First-principles data

We ran DFT-r2SCAN on Rh6PtCu (C2/m) and found that its formation energy per atom is 0.01 eV per atom.
We ran r2SCAN+rVV10 on ScInSe3 (R3m) (remark: doubtful: it includes the strain energy of another functional's geometry) and found that its formation energy per atom is -1.30 eV per atom.